formula	theory	remark	ω$_{LO}$(Γ) [cm^-1]
orthorhombic MnO$_{3}$Tb	PBEsol+U, on the crystal relaxed again in that, with a U of 3.9 eV on Mn	the highest of several in any direction	671
pyrochlore Nd$_{2}$O$_{7}$Zr$_{2}$	BLYP	the highest of several	630